SrCa2As2 in P-3m1 by PBEsol → heat of formation -1.2 eV atom⁻¹
Fe2BiSbO8 in Immm, orthorhombic by HSE06 → calculated minimum direct band gap 2.259 eV, largest atomic spin magnetic moment 4.200 μ_B